reaction of the TiO₂ model cluster Ti(OH)₃-OTi(OH)₃ with HF₂⁻ and NH₄⁺ in water that breaks the Ti–O bond, 1 M pre-complexed etchant, +3 explicit H2O, new metal-ligand bond forms first by PBE0-D3(BJ)/SMD//B3LYP-D4 (remark: this method missed its lab check; includes the metal's uptake of water; the metal may hold too few waters; forms with a further bridge, which can be much lower, were left out) => free energy of the product complex with respect to the isolated reactants at 25 °C -19.2 kJ/mol
AlN (wurtzite), Ca content 16.7% and Ta content 8.33% of cation sites, zero stress, one Al₃₆Ca₈Ta₄N₄₈ special quasirandom structure (SQS) by HSE06 on r2SCAN+rVV10 geometries (remark: this method missed its lab check) => calculated electronic band gap (counting any defect levels) 2.81 eV